interstitial Mg in amorphous Al$_{2}$O$_{3}$, charge state 0, averaged over the lowest-energy site in each cell / r²SCAN (remark: not checked against measurements; a learned potential made the glass; charge or spin leaves the guest in some cells) / solution energy referenced to bulk Mg 0.57 eV / solution energy (atomic Mg reference) -1.14 eV
interstitial Pt in amorphous TiN, optimized from starting points in the largest free-volume pockets, avg. over sites / r²SCAN (remark: not checked against measurements; a learned potential made the glass; the glass settled further at some sites) / solution energy referenced to bulk Pt 0.48 eV